ordered ScGa0.5Al0.5O3 (Cm, #8), -1.5% uniaxial strain along [100] / DFT-PBEsol / mean electron effective mass 0.57 electron masses
Li9P2N (R-3m, #166), +3% biaxial strain in the (10-10) plane / optB86b-vdW / mean electron effective mass 0.39 electron masses
4H-SiC (P63mc), -3% biaxial strain in the (0001) plane / GFN1-xTB (tight binding) / mean electron effective mass 0.52 electron masses [measured: unstrained SiC (4H, P63mc): electron mass 0.36 m_e (300 K)]
ordered Ba0.5Sr0.5Hf0.5Zr0.5O3 (Pmmm, #47) / DFT (r2SCAN) / mean electron effective mass 0.49 electron masses
ordered AgGa0.5Al0.5O2 (C2/m, #12) / PBE+D3(BJ) / mean electron effective mass 0.25 electron masses
lithium niobite (P63/mmc, #194), at 3 GPa / DFT (r2SCAN) / mean electron effective mass 1.63 electron masses
Mg5ZnO6 (P-3m1, #164) / DFT (LDA) / mean electron effective mass 0.42 electron masses
SnPBr (P3m1) / optB88-vdW / mean electron effective mass 0.51 electron masses
Na3WN3 (Cc, #9), +1.5% biaxial strain in the (010) plane / DFT-PBE / mean electron effective mass 0.75 electron masses
Na2SnWO6 (R-3) / LAK / mean electron effective mass 0.75 electron masses
Ba2BiTaO6 (Pmm2, #25), on the lattice of Pb2BiTaO6 / DFT-PBE / mean electron effective mass 0.97 electron masses
Ca2TeO5 (C2/c, #15) / DFT-PBEsol / mean electron effective mass 0.46 electron masses